{"formula": "bare Mo(110) versus amorphous Si3N4 with surface densities of 4.3 nm⁻² NH2 and 4.3 nm⁻² NH", "case": "initial uptake of MoCl5 after the inhibitor 3-hexyne (100 Pa; a full layer wherever it stays), precursor pressure of 10 Pa", "xc": "transition-state theory on optB88-vdW//r2SCAN+rVV10 (no better than guessing on published processes)", "remark": "r2SCAN+rVV10 missed its lab check on sticking probabilities; first steps on ideal surfaces, not a film's selectivity; one patch of a glass that a learned potential made; the limits are for a further step that takes 1 s or no time; the slab has a lower form; this approach missed its lab check on selectivity; uptake on Mo(110) is rough; uptake on Si3N4 may be too high", "lower limit of log10 of the uptake rate on Mo(110) over that on Si3N4 (400 °C)": -4.6, "lower limit of log10 of the uptake rate on Mo(110) over that on Si3N4 (550 °C)": -6.6, "upper limit of log10 of the uptake rate on Mo(110) over that on Si3N4 (400 °C)": 0.0, "upper limit of log10 of the uptake rate on Mo(110) over that on Si3N4 (550 °C)": 0.0}